compound & functional & result \\
\hline
adsorbed COH on the Al/Cu-terminated (001) facet of the η2 phase of CuAl (lattice parameters a > c > b) & rev-vdW-DF2 & d(C_ads–Al_surf), shortest 1.99 Å; d(C_ads–Cu_surf), shortest 2.18 Å; d(O_ads–Al_surf), shortest 1.97 Å; d(C–O) in the adsorbate 1.56 Å; d(O–H) in the adsorbate 0.98 Å \\
Zr(CH3C(CH2)CH3)Cp2Cl adsorbed on Al-terminated D023-ZrAl3(110) & rev-vdW-DF2 & d(C_ads–Al_surf), shortest 2.08 Å; d(Cl_ads–Al_surf), shortest 2.40 Å; longest intra-adsorbate Zr-C bond length 2.58 Å; d(Zr–H) in the adsorbate 2.32 Å; maximum C–C bond distance in the adsorbate 1.52 Å; d(Zr–Cl) in the adsorbate 2.69 Å \\